Computed values

Ge2 Sc1 Y1(1 1 0) surface [Pmc2<sub>1</sub>], 9.4 Å film | DFT-HSE06 | calculated energy band gap: 0.0 eV
Al6 Cu3 Mn1 [P3m1] | HSE12s | calculated energy band gap: 0.0 eV
Cd4ZnSeTe4 [R3m], (11-20) surface, 4.5 Å film | DFT-r2SCAN | calculated energy band gap: 2.4 eV
Hg3 Mg1 S3 Se1(11-20) surface [R3m], 6.3 Å film | DFT-PBEsol | calculated energy band gap: 1.2 eV
As1 Ga3 In1 N3(0 1 0) surface [Cm], 5.2 Å film | DFT-HSE06 | calculated energy band gap: 1.3 eV
Au3 Cu1 Mg2(0 1 0) surface [Cmmm], 20.2 Å film | WC | calculated energy band gap: 0.0 eV
Au1 Mg1 Sr1(0 1 0) surface [Pnma], 8.9 Å film | DFT-HSE06 | calculated energy band gap: 0.0 eV
LiBi3O4At2 [Amm2] | DFT-PBEsol | calculated energy band gap: 1.1 eV